Computed values

## tetragonal Co2PdSi2 (cobalt palladium silicide) [#127], +2.4% isotropic strain within the (100) plane
DFT-r2SCAN results
remark: doubtful
energy difference ΔE with respect to the unstrained lattice: 15.17 meV/atom

## monoclinic ordered Rb0.5Li1.5S [#12], +1.5% isotropic strain within the (100) plane
DFT-PBEsol results
energy difference ΔE with respect to the unstrained lattice: 1.071 meV/atom
mean in-plane normal stress in the tension-positive convention: 0.696 GPa

## orthorhombic LaSc2Si4 (lanthanum scandium silicide) [#71], under biaxial strain of -1.5% in the (001) plane, other dimensions fixed
MACE-MPA-0 (machine-learned potential) results
energy difference ΔE with respect to the unstrained lattice: 6.135 meV/atom
mean in-plane normal stress in the tension-positive convention: -3.475 GPa

## rhombohedral ordered Hg0.25Zn0.75S0.75Te0.25 [#160], -1.6% isotropic strain within the (0001) plane
DFT-r2SCAN results
energy difference ΔE with respect to the unstrained lattice: 4.485 meV/atom
mean in-plane normal stress in the tension-positive convention: -1.930 GPa

## monoclinic ordered Cd0.125Hg0.375Mg0.5S0.25Se0.75 [#8], +2% uniaxial deformation along [010]
PET-MAD-S 1.6 (machine-learned potential) results
energy difference ΔE with respect to the unstrained lattice: 1.473 meV/atom
uniaxial tensile stress (negative in compression): 0.864 GPa

## orthorhombic intermetallic FeCo3Ni4 [#71], -0.8% isotropic strain within the (100) plane
MACE-MPA-0 (machine-learned potential) results
energy difference ΔE with respect to the unstrained lattice: 1.146 meV/atom
mean in-plane normal stress in the tension-positive convention: -2.128 GPa

## hexagonal Ba2CuAgSb2 (barium copper silver antimonide) [#187], +2% uniaxial deformation along [11-20]
PET-MAD-S 1.6 (machine-learned potential) results
energy difference ΔE with respect to the unstrained lattice: 2.982 meV/atom
uniaxial tensile stress (negative in compression): 1.494 GPa

## monoclinic intermetallic Y2Ni6AlTl3 [#12], +1% isotropic strain within the (100) plane
PET-OMat-S (machine-learned potential) results
energy difference ΔE with respect to the unstrained lattice: 1.390 meV/atom
mean in-plane normal stress in the tension-positive convention: 1.254 GPa

## MgSc2S4 [Fd-3m], -1.5% uniaxial strain along [001]
PET-MAD-S 1.6 (machine-learned potential) results
energy difference ΔE with respect to the unstrained lattice: 0.883 meV/atom
uniaxial tensile stress (negative in compression): -0.833 GPa

## hexagonal Zn4AlGaO7 (zinc aluminum gallium oxide) [#194], -1.5% isotropic strain within the (0001) plane
DFT-r2SCAN results
energy difference ΔE with respect to the unstrained lattice: 5.443 meV/atom
mean in-plane normal stress in the tension-positive convention: -5.312 GPa

## tetragonal intermetallic Pt3HgIn2 [#123], +4.5% isotropic strain within the (001) plane
DFT-PBEsol results
remark: doubtful
energy difference ΔE with respect to the unstrained lattice: 5.091 meV/atom

## tetragonal Pt5CuP (platinum copper phosphide) [#123], +1.5% isotropic strain within the (001) plane
PET-MAD-S 1.6 (machine-learned potential) results
energy difference ΔE with respect to the unstrained lattice: 6.606 meV/atom
mean in-plane normal stress in the tension-positive convention: 4.633 GPa